At the PBEsol level, the (110) surface of Zr3TaSi2 in Fmm2 (6.8 Å film) shows a vacuum work function of 3.50 eV. According to PBEsol, the (110) facet of CrMn₂Ga in P4/mmm (film thickness 8.0 Å) (remark: doubtful) has a vacuum work function of 4.82 eV. According to rMS-RPBEl, the (001) facet of BaPtAl₂ in Cmcm (film thickness 11.0 Å) has a vacuum work function of 3.20 eV. According to HSE06, the (100) facet of Pt₄CuAl₃ in Fmmm (film thickness 5.9 Å) has a vacuum work function of 4.78 eV. At the LDA level, a (110)-oriented slab of Sc₄Ru₃Si (slab thickness of about 9 Å, surface indexed in the ordered cell) shows a vacuum work function of 4.34 eV. According to HSEsol, a (100)-oriented slab of CaSn₄Se₆ (slab thickness of about 9 Å, surface indexed in the ordered cell) has a vacuum work function of 5.00 eV. At the r2SCAN level, the (110) facet of V₃Ru in Fm3̄m (film thickness 8.4 Å) shows a vacuum work function of 4.73 eV. According to PBEsol, the (010) facet of Mn₂Co₃Si in Cmmm (film thickness 17.9 Å) has a vacuum work function of 4.79 eV. At the PBEsol level, the (100) facet of TiNb₂Ge₂ in P4/mbm (film thickness 10.1 Å) shows a vacuum work function of 4.15 eV. According to PBEsol, the (110) facet of CaYAuGe in F4̄3m (film thickness 10.1 Å) has a vacuum work function of 3.35 eV. At the PBEsol level, the (100) facet of SmNi₄Sn₂ in I4/mcm (film thickness 7.6 Å) shows a vacuum work function of 4.52 eV. According to LDA, the (100) facet of V₂Mo₅ in C2/m (film thickness 9.6 Å) has a vacuum work function of 4.43 eV. According to r2SCAN+SOC, the (101̄0) facet of Nb₂RuAl₃ in P6₃/mmc (film thickness 4.5 Å) has a vacuum work function of 3.82 eV. At the r2SCAN level, the (110) facet of Mg₃VRh₄ in P4/mmm (film thickness 8.6 Å) shows a vacuum work function of 4.36 eV. At the HSE06 level, the (112̄0) facet of YRhAl₄Ge₂ in R3̄m (film thickness 8.2 Å) shows a vacuum work function of 3.91 eV. At the HISS level, the (11-20) surface of Sc2TeSe in P-6m2 (9.7 Å film) shows a vacuum work function of 3.19 eV.